Calculated properties

Within harmonic transition-state theory on rev-vdW-DF2, the H-transfer step from adsorbed CHCOH to the Ru(10-11) surface, CHCOH* → CCOH* + H* (remark: this method missed its lab check on barriers) is found to have a log10 of the forward rate constant in s⁻¹ (200 °C) of 7.3, a log10 of the forward rate constant in s⁻¹ (300 °C) of 8.4, a log10 of the forward rate constant in s⁻¹ (400 °C) of 9.1, a log10 of the backward rate constant in s⁻¹ (300 °C, per site at unit coverages) of 5.9 and a log10 of the reaction probability per collision from the gas (300 °C) of 0.0. the reaction Rh(MeCp)* + H* → Rh* + MeCpH* on Rh(111) (MeCpH: 1-methylcyclopentadiene) was studied in harmonic transition-state theory on r2SCAN+rVV10//rev-vdW-DF2 (remark: the same calculation in rev-vdW-DF2 missed its lab check on barriers; the saddle is only one stage's, and another may be higher; DFT didn't follow the whole path; the slab's lower magnetic state isn't used), where its log10 of the forward rate constant in s⁻¹ (200 °C, per site at unit coverages) equals -0.2, its log10 of the forward rate constant in s⁻¹ (300 °C, per site at unit coverages) equals 1.9, its log10 of the forward rate constant in s⁻¹ (400 °C, per site at unit coverages) equals 3.3 and its log10 of the backward rate constant in s⁻¹ (300 °C, per site at unit coverages) equals 10.2. Within harmonic transition-state theory on optB88-vdW//rev-vdW-DF2, the reaction CHC(CH)N* → CHCCH* + N* on Mo(111) (remark: the same calculation in rev-vdW-DF2 missed its lab check on barriers) is found to have a log10 of the forward rate constant in s⁻¹ (200 °C) of 6.6, a log10 of the forward rate constant in s⁻¹ (300 °C) of 7.8, a log10 of the forward rate constant in s⁻¹ (400 °C) of 8.7 and a log10 of the backward rate constant in s⁻¹ (300 °C, per site at unit coverages) of 1.9. Within harmonic transition-state theory on r2SCAN+rVV10//rev-vdW-DF2, the reaction IrO(MeCp)* → Ir(MeCp)* + O* on Ir(211) (remark: the same calculation in rev-vdW-DF2 missed its lab check on barriers) is found to have a log10 of the forward rate constant in s⁻¹ (200 °C) of 8.6, a log10 of the forward rate constant in s⁻¹ (300 °C) of 9.3, a log10 of the forward rate constant in s⁻¹ (400 °C) of 9.9 and a log10 of the backward rate constant in s⁻¹ (300 °C, per site at unit coverages) of 0.3.